an O vacancy with added Cl near the interface of amorphous HfO2 on amorphous In2O3, 1.0 Å into the amorphous HfO2 from interface 1 / HISS (remark: one site in one model; includes a wider rearrangement of the stack; the same calculation in HSE06 missed its lab check) / transition level above valence band of amorphous In2O3 (+3/+1) 1.41 eV